First-principles data

When rhombohedral ZnHfN₂ in R3̄m, rhombohedral is calculated with GLLB-SC, the hole mass (harmonic mean over directions) is 0.640 m_e.

We ran HSE on orthorhombic CaMgSeS in Amm2, orthorhombic (-3.6% strain along the [010] axis, no transverse cell relaxation) and found that its computed smallest direct gap is 3.664 eV, its energy relative to the unstrained cell is 8.379 meV/atom and its uniaxial stress, positive in tension is -3.237 GPa.

When tetragonal KAlSiO₄ in I4̄, tetragonal is calculated with GGA-PBEsol, the hole mass (harmonic mean over directions) is 2.480 m_e, the shear modulus (Hill average) is 16.09 GPa, the Young's modulus (Hill average) is 43.99 GPa, the elastic constant C11 is 117.9 GPa and the elastic constant C12 is 9.97 GPa.

When Ti3Ru2CoAl3 in P-62m is calculated with MACE-MPA-0 (machine-learned potential), the formation energy is -0.6 eV per atom.

When Mg3CdO4 in P-6m2 is calculated with GGA-PBEsol, the shear modulus (Hill average) is 41.41 GPa, the Young's modulus (Hill average) is 111.8 GPa, the elastic constant C11 is 164.0 GPa, the elastic constant C12 is 126.4 GPa and the elastic constant C13 is 82.28 GPa.

We ran AM05 on Fe3Al2Pb in P-6m2 and found that its net magnetic moment is 0.9 μB per atom.

When tetragonal Hf₅Mg in P4/mmm, tetragonal is calculated with r²SCAN, the formation energy is 0.1 eV per atom.

We ran r²SCAN on orthorhombic Ta₇Mo in Cmmm, orthorhombic (-2.4% biaxial strain parallel to (010)) and found that its longest distance from Mo to its first shell of neighbours is 2.773 Å and its strain normal to the (010) plane is 2.788 %.

We ran MACE-MPA-0 (machine-learned potential) on monoclinic Sc₄TiO₈ in C2/m, monoclinic (-0.75% biaxial strain parallel to (010)) and found that its volume is 12 Å³ per atom.

When monoclinic RbSbO₂ in C2/c, monoclinic is calculated with GGA-PBEsol, the elastic Debye temperature is 207.9 K.

When orthorhombic TaIr₂ in Cmcm, orthorhombic is calculated with PET-OMat-S (machine-learned potential), the shear modulus (Hill average) is 107.8 GPa, the Young's modulus (Hill average) is 286.0 GPa, the Poisson's ratio (Hill average) is 0.327, the longitudinal speed of sound in a polycrystal is 4.573 km/s, the transverse speed of sound in a polycrystal is 2.317 km/s and the elastic Debye temperature is 309.5 K.

We ran GGA-PBEsol on InAl6N7 in R3m and found that its lowest optical phonon at the zone centre (negative if imaginary) is 65.94 cm⁻¹, its mean electronic relative permittivity is 5.112 and its long-wavelength refractive index (mean over directions) is 2.261.

When tetragonal La₃RuZn₂ in P4/mmm, tetragonal is calculated with GGA-PBEsol, the density of states within about 0.2 eV of the Fermi level is 1.091 states/eV per atom.

We ran r2SCAN+rVV10 on rhombohedral MgCdZnS₃ in R3m, rhombohedral and found that its formation energy is -1.2 eV per atom.

We ran r²SCAN on rhombohedral AgCNS in R3m, rhombohedral and found that its density is 3.034 g/cm³, its mean distance to the nearest neighbour is 1.544 Å, its lattice constant a is 4.250 Å, its lattice constant c is 17.42 Å and its mean distance from the Ag site to its first shell of neighbours is 2.196 Å. In experiments on AgCNS (C2/c), the density is 3.746 g/cm³.

We ran B3LYP on KNaCdO2 in C2/m (on the lattice of RbNaCdO2) and found that its computed band gap is 2.6 eV.

When trigonal Ba₂ZnAu in P3m1, trigonal is calculated with r²SCAN, the density of states within about 0.2 eV of the Fermi level is 1.062 states/eV per atom, the Drude plasma energy (mean over directions) is 2.722 eV, the Drude plasma energy (in the basal plane) is 2.598 eV, the Drude plasma energy (along c) is 2.953 eV, the resistivity times mean free path, ρλ (mean over directions) is 21.16 10⁻¹⁶ Ω m² and the resistivity times mean free path, ρλ (in the basal plane) is 23.45 10⁻¹⁶ Ω m².

We ran HSE on cubic ScPdAgZn in F4̄3m, cubic and found that its elastic constant C44 is 46.59 GPa, its Poisson's ratio (Hill average) is 0.376, its longitudinal speed of sound in a polycrystal is 4.261 km/s, its transverse speed of sound in a polycrystal is 1.900 km/s and its elastic Debye temperature is 248.8 K.

When triclinic CsH₂N in P1, triclinic is calculated with GGA-PBEsol, the static dielectric constant is 8.

We ran r2SCAN-L on InSc3N2As2 in P3m1 and found that its formation energy is -0.8 eV per atom.

When rhombohedral HgCd₃S₃Se in R3m, rhombohedral is calculated with GGA-PBEsol, the computed smallest direct gap is 0.200 eV.

We ran r2SCAN+SOC on tetragonal BaSr₃Zn₂ in P4mm, tetragonal (uniaxial strain ε = +2% along [001]) and found that its density of states within about 0.2 eV of the Fermi level is 0.819 states/eV per atom, its energy relative to the unstrained cell is 1.533 meV/atom and its uniaxial stress, positive in tension is 0.599 GPa.

When cubic Ca₃NSb in Pm3̄m, cubic (external pressure of 1.5 GPa) is calculated with GGA-PBEsol (remark: without LO-TO splitting), the highest zone-center phonon frequency is 332 cm⁻¹.

When Li2MnSnSe4 in I-4 (-1.5% biaxial strain in the (001) plane) is calculated with TASK, the largest spin moment on one atom is 4.523 μB.

When monoclinic Zn₂CdHgS₃Se in Pm, monoclinic is calculated with MACE-MPA-0 (machine-learned potential), the formation energy is -0.6 eV per atom.

When orthorhombic GaAl₃Sb₃As in Pmm2, orthorhombic (+1.5% (100) biaxial strain, out-of-plane dimension fixed) is calculated with PBE0-1/3, the lowest optical phonon at the zone centre (negative if imaginary) is 69.05 cm⁻¹.

We ran GGA-PBEsol on NaCuSe in Cmcm (at 2 GPa) and found that its static dielectric constant is 11.

When orthorhombic Fe₂Pd₇ in Fmmm, orthorhombic is calculated with GGA-PBEsol, the volume is 14 Å³ per atom.

When tetragonal Zr₂AuAl₂ in P4/mbm, tetragonal is calculated with r²SCAN, the formation energy is -0.6 eV per atom.

When B2 ScRu in Pm-3m is calculated with PBEsol+SOC, the density of states within about 0.4 eV of the Fermi level is 0.918 states/eV per atom.

When rhombohedral Mg₄LiAg₂ in R3̄m, rhombohedral is calculated with TASK, the computed band gap is 0.0 eV.

When orthorhombic TiCoZn in Cmcm, orthorhombic (at the lattice parameters of ZrCoZn) is calculated with r²SCAN, the density of states within about 0.2 eV of the Fermi level is 0.531 states/eV per atom.